PW6B95-D3(BJ)//ωB97X-D3(BJ) run on gas-phase abstraction Rh(C5H4Et)(CO)2 + NH2 -> Rh(cyclo[C(CH2CH2)CHCHCHCH])(CO)2 + NH3 (remark: the same calculation in ωB97M-V missed its lab check on activation energies) finished: activation enthalpy at 298 K (from separated reactants, doublet path) = 21.6 kJ/mol
PBE0-D3(BJ)//ωB97X-D3(BJ) run on gas-phase ligand exchange MoHCp(CO)3 + AlCl3 → MoCpCl(CO)3 + AlHCl2 (remark: not checked against measurements; the saddle lies below the separated products) finished: activation enthalpy at 298 K (from separated reactants, singlet path) = 70.2 kJ/mol
PBE0-D3(BJ)//ωB97X-D3(BJ) run on gas-phase oxidative addition NbCp(CO)3 + CH3OH → NbH(CH3O)Cp(CO)3 (remark: the same calculation in ωB97M-V missed its lab check on activation energies) finished: activation enthalpy at 298 K (from separated reactants, singlet path) = 31.9 kJ/mol
ωB97M-V//ωB97X-D3(BJ) run on gas-phase abstraction Rh(MeCp)(chd) + O → Rh(cyclo[CH2CHCHCHCHCH])(MeCp) + OH, chd: 1,3-cyclohexadiene (remark: this method missed its lab check on activation energies; the saddle lies below the separated products) finished: activation enthalpy at 298 K (from separated reactants, triplet path) = -140.8 kJ/mol